Computed values

tetragonal ordered Hf0.25Zr0.75O2 (I-42m), (110)-plane biaxial strain: +0.8% by PET-OMAD-S (machine-learned potential) => volume 11.1 Å³/atom